Calculated properties

- Gd2CSe in R-3m: r²SCAN density ρ 8.04 g/cc, atomization energy per atom 5.85 eV/atom, total DOS at the Fermi energy 0.02 per eV per atom
- Sn2InLa2 in P4/mbm: GGA-PBE density ρ 6.80 g/cc, energy relative to the most stable decomposition products 16 meV/atom, atomization energy per atom 4.11 eV/atom, total DOS at the Fermi energy 0.61 per eV per atom
- hexagonal BN: vdW-DF-cx density ρ 2.34 g/cc, energy relative to the most stable decomposition products 42 meV/atom [experiment: density 2.26 g/cm³ (hexagonal, polycrystal, pyrolytic BN, zero porosity)]
- PdIr3P in I4/mmm: r²SCAN density ρ 16.26 g/cc, energy relative to the most stable decomposition products 135 meV/atom, atomization energy per atom 5.96 eV/atom, total DOS at the Fermi energy 1.00 per eV per atom
- Ga3Au2Y in P6/mmm: r²SCAN density ρ 10.23 g/cc, energy relative to the most stable decomposition products 121 meV/atom, atomization energy per atom 3.71 eV/atom, total DOS at the Fermi energy 0.28 per eV per atom
- GdB2C2 in P4/mbm: r²SCAN density ρ 6.44 g/cc, energy relative to the most stable decomposition products -69 meV/atom, atomization energy per atom 6.84 eV/atom, total DOS at the Fermi energy 0.18 per eV per atom
- SrH4P2O4 in C2/c: r²SCAN+rVV10 density ρ 2.73 g/cc, energy relative to the most stable decomposition products 39 meV/atom, atomization energy per atom 4.36 eV/atom
- P4S3Cl2 in P21/m: r²SCAN+D4 density ρ 1.99 g/cc, energy relative to the most stable decomposition products 87 meV/atom
- UAsTe in P4/nmm: r²SCAN+rVV10 density ρ 9.46 g/cc, energy relative to the most stable decomposition products 9 meV/atom, atomization energy per atom 4.84 eV/atom, total DOS at the Fermi energy 0.77 per eV per atom [experiment: UAsTe (UGeTe type, I4/mmm): density 9.836 g/cm³ (X-ray diffraction)]
- LiCuGe3Te4 in P3m1: r²SCAN+D4 density ρ 5.36 g/cc
- BeMn4Zr2N2 in I4mm: r²SCAN+rVV10 density ρ 6.33 g/cc, energy relative to the most stable decomposition products 87 meV/atom, atomization energy per atom 5.22 eV/atom, total DOS at the Fermi energy 0.49 per eV per atom
- KFeSiO4 in P63: r²SCAN+U density ρ 2.89 g/cc, energy relative to the most stable decomposition products -11 meV/atom
- β-TeI: r²SCAN+rVV10 density ρ 5.46 g/cc, energy relative to the most stable decomposition products -4 meV/atom, atomization energy per atom 2.07 eV/atom [experiment: density 5.56 g/cm³ (β, single crystal)]
- Rb2AgNiF6 in Fm-3m: r²SCAN density ρ 5.03 g/cc, energy relative to the most stable decomposition products -21 meV/atom, atomization energy per atom 3.79 eV/atom, total DOS at the Fermi energy 0.13 per eV per atom
- AcIBr2 in P21/m: rev-vdW-DF2 density ρ 6.03 g/cc, energy relative to the most stable decomposition products -5 meV/atom
- Cd3AsI3 in Cmc21: GGA-PBE density ρ 4.72 g/cc, energy relative to the most stable decomposition products 5 meV/atom, atomization energy per atom 1.76 eV/atom
- LiMgH3F6 in R-3m: GGA-PBE density ρ 1.87 g/cc, energy relative to the most stable decomposition products 9 meV/atom, atomization energy per atom 3.88 eV/atom
- HfSc3 in P63/mmc: GGA-PBE density ρ 5.46 g/cc, energy relative to the most stable decomposition products 31 meV/atom, atomization energy per atom 4.66 eV/atom, total DOS at the Fermi energy 1.99 per eV per atom
- Nb3MnN3 in Pm-3m: r²SCAN density ρ 7.64 g/cc, energy relative to the most stable decomposition products 195 meV/atom, atomization energy per atom 6.22 eV/atom, total DOS at the Fermi energy 0.27 per eV per atom
- Pb2TlF5 in Cmcm: r²SCAN density ρ 8.07 g/cc, energy relative to the most stable decomposition products 40 meV/atom, atomization energy per atom 3.86 eV/atom
- CuGdSrTe3 in Cmcm: r²SCAN density ρ 6.30 g/cc, energy relative to the most stable decomposition products -18 meV/atom, atomization energy per atom 4.16 eV/atom
- SiO2 in I4/mmm: r²SCAN density ρ 1.55 g/cc, energy relative to the most stable decomposition products 20 meV/atom, atomization energy per atom 6.45 eV/atom [experiment: SiO2 (phase not stated): cohesive energy 1864.9 kJ/mol (standard enthalpy of atomization); SiO2 (α-tridymite): density 2.26 g/cm³]
- Rb2Hg3F9 in Cmmm: r²SCAN density ρ 5.94 g/cc, atomization energy per atom 2.71 eV/atom, total DOS at the Fermi energy 0.287 per eV per atom
- In4SrAs4 in P-3m1: GGA-PBE density ρ 5.28 g/cc, energy relative to the most stable decomposition products 25 meV/atom, atomization energy per atom 2.96 eV/atom, total DOS at the Fermi energy 0.007 per eV per atom
- ordered Ba2Hg0.5Zn0.5P2 in Cm: r²SCAN+rVV10 density ρ 5.19 g/cc, atomization energy per atom 3.59 eV/atom
- Mn6HfGe6 in P6/mmm: r²SCAN density ρ 8.59 g/cc, energy relative to the most stable decomposition products 6 meV/atom, atomization energy per atom 4.03 eV/atom, total DOS at the Fermi energy 0.25 per eV per atom
- ZnNdSbO in P4/nmm: GGA-PBE density ρ 6.81 g/cc, energy relative to the most stable decomposition products -22 meV/atom
- NbIBr3 in Cc: r²SCAN+D4 density ρ 4.92 g/cc, energy relative to the most stable decomposition products 72 meV/atom
- Ce2Cr2Mn6Al9 in R-3m: r²SCAN density ρ 5.03 g/cc, atomization energy per atom 3.75 eV/atom, total DOS at the Fermi energy 0.633 per eV per atom
- IrVB in P-62m, no spin: r²SCAN density ρ 12.81 g/cc, atomization energy per atom 6.58 eV/atom, total DOS at the Fermi energy 0.88 per eV per atom
- Cu3CsSe2 in C2/m: r²SCAN density ρ 6.15 g/cc, energy relative to the most stable decomposition products 29 meV/atom, atomization energy per atom 3.42 eV/atom
- MnF2 in Pa-3: r²SCAN+U density ρ 4.28 g/cc, energy relative to the most stable decomposition products 9 meV/atom [experiment: MnF2 (P42/mnm): density 3.98 g/cm³ (single crystal)]